amorphous In-Ga oxide (In:Ga = 1:5), O atom (bonded to 1 In and 2 Ga; 2.56 Å from the defect) at an O vacancy holding two H (charge 0; as two H on metals; the missing O was bonded to 1 In and 3 Ga; nearest metals Ga at 2.1 Å, Ga at 2.1 Å, In at 2.3 Å, Ga at 2.8 Å and In at 3.5 Å)
functional: r²SCAN
remark: such values missed their lab check; a learned potential made the glass
¹⁷O C_Q: 5.34 MHz
quadrupolar asymmetry: 0.11

complex of NbBr<sub>4</sub>I with AlBrI<sub>2</sub> formed when NbBr<sub>5</sub> and AlI<sub>3</sub> exchange ligands in the gas phase, spin multiplicity 1
functional: PBE0-D3(BJ)//ωB97X-D3(BJ)
remark: not checked against measurements
relative enthalpy at 298 K (vs. separated reactants): -94.1 kJ/mol

monoclinic zirconium oxide, diffusion of interstitial Mg, path: the lowest for long-range travel, charge +2
functional: HSE06
remark: not checked against measurements
migration energy barrier: 2.50 eV

β-ZrF<sub>4</sub>(100) surface, ligand transfer F* + GeCl4 → Cl* + GeFCl3, which hands Cl to a top Zr atom (originally bonded to 6 F), surface area of 1.54 nm² per cell
functional: HSE06-D3(BJ)//r²SCAN+rVV10
remark: r2SCAN+rVV10 missed its lab check on barriers
intrinsic barrier from the adsorbed state: 0.74 eV
E<sub>TS</sub> relative to the separated reactants: 0.16 eV
reverse activation energy from the adsorbed products: 0.43 eV
E<sub>a</sub>,overall (largest rise from any state to a later one, incl. desorption): 0.93 eV